Calculated properties

When Hf₃ZrO₈ (space group P4̄m2, tetragonal) (-3% biaxial strain in the (110) plane, other dimensions held) is calculated with GGA-PBEsol, the lowest optical phonon frequency at Γ (imaginary shown as negative) is 64.44 cm-1, the one-third of the trace of the high-frequency dielectric tensor is 5.326 and the static refractive index n(0) averaged over directions is 2.308.